Task: estimate the r2SCAN result for a Zn atom (bonded to 5 O; 3.66 Å from the defect) at an O vacancy (charge 0; the missing O was bonded to 1 In and 3 Zn; nearest metals In at 2.1 Å, Zn at 2.2 Å, Zn at 2.5 Å, Zn at 2.7 Å and Zn at 3.1 Å) in amorphous In-Zn oxide (In:Zn = 1:5) (remark: such values missed their lab check; a learned potential made the glass; it may ionize in a larger cell).
Answer: ⁶⁷Zn NQCC (C_Q) -21.1 MHz and asymmetry ηQ of the quadrupole coupling tensor 0.59

Task: estimate the LAK on r2SCAN geometries result for a Zn atom (bonded to 4 O; 3.07 Å from the defect) at an O vacancy (charge 0; the missing O was bonded to 1 In and 3 Zn; nearest metals Zn at 1.6 Å, Zn at 1.8 Å, Zn at 1.8 Å, In at 2.6 Å and Zn at 3.1 Å) in amorphous indium zinc oxide with an atomic In:Zn ratio of 1:3 (remark: such values missed their lab check; a learned potential made the glass; the sign means little, as η is near 1).
Answer: ⁶⁷Zn NQCC (C_Q) 24.4 MHz

Task: estimate the r2SCAN result for a Zn atom (bonded to 4 O; 3.95 Å from the defect) at an O vacancy with one H 2.9 Å away (charge -1; as H on metal; the missing O was bonded to 4 Zn; the metals nearest to the vacant site are Zn at 1.5 Å, Zn at 1.6 Å, Zn at 1.8 Å, Zn at 2.3 Å and Zn at 3.2 Å) in amorphous In-Zn oxide (In:Zn = 1:2) (remark: such values missed their lab check; a learned potential made the glass; it may ionize in a larger cell; metals trap two of the electrons, and in HSE06 such forms are almost never as stable as charge +1).
Answer: ⁶⁷Zn NQCC (C_Q) -29.6 MHz and asymmetry ηQ of the quadrupole coupling tensor 0.86

Q: What does LAK on r2SCAN geometries give for a Zn atom (bonded to 3 O at 1.88 to 1.95 Å) in amorphous Ga-Zn oxide (Ga:Zn = 1:2) (defect-free, quenched sample 4) (remark: such values missed their lab check; a learned potential made the glass)?
A: The ⁶⁷Zn NQCC (C_Q) is 53.2 MHz.